Calculated properties

binary-encounter-Bethe (BEB) theory on G0W0 levels//ωB97X-D3(BJ) run on gaseous Ru(CO)3(PF3), name: tricarbonyl(trifluorophosphine)ruthenium (remark: not checked against measurements) finished: electron-impact total ionization cross section (TICS) at 10 eV = 0.466 Å², electron-impact total ionization cross section (TICS) at 12 eV = 1.34 Å², electron-impact total ionization cross section (TICS) at 15 eV = 2.63 Å², electron-impact total ionization cross section (TICS) at 20 eV = 5.91 Å², electron-impact total ionization cross section (TICS) at 30 eV = 12.2 Å², electron-impact total ionization cross section (TICS) at 50 eV = 18.2 Å²
binary-encounter-Bethe (BEB) theory on Hartree-Fock orbitals with an ωB97M-V threshold run on gaseous BCl2(dmae), name: dichloro(2-dimethylaminoethoxy)borane (remark: not checked against measurements) finished: electron-impact total ionization cross section (TICS) at 10 eV = 0.0235 Å²
binary-encounter-Bethe (BEB) theory on G0W0 levels//ωB97X-D3(BJ) run on gaseous S(NEt2)2, name: bis(diethylamido)sulfur (remark: not checked against measurements) finished: electron-impact total ionization cross section (TICS) at 10 eV = 0.741 Å², electron-impact total ionization cross section (TICS) at 12 eV = 1.80 Å², electron-impact total ionization cross section (TICS) at 15 eV = 5.01 Å², electron-impact total ionization cross section (TICS) at 20 eV = 12.3 Å², electron-impact total ionization cross section (TICS) at 30 eV = 22.9 Å², electron-impact total ionization cross section (TICS) at 50 eV = 31.3 Å²
binary-encounter-Bethe (BEB) theory on G0W0 levels//ωB97X-D3(BJ) run on gaseous B(NH2)3, name: triaminoborane (remark: not checked against measurements) finished: electron-impact total ionization cross section (TICS) at 10 eV = 0.185 Å², electron-impact total ionization cross section (TICS) at 12 eV = 0.721 Å², electron-impact total ionization cross section (TICS) at 15 eV = 1.75 Å², electron-impact total ionization cross section (TICS) at 20 eV = 3.82 Å², electron-impact total ionization cross section (TICS) at 30 eV = 7.01 Å², electron-impact total ionization cross section (TICS) at 50 eV = 9.78 Å²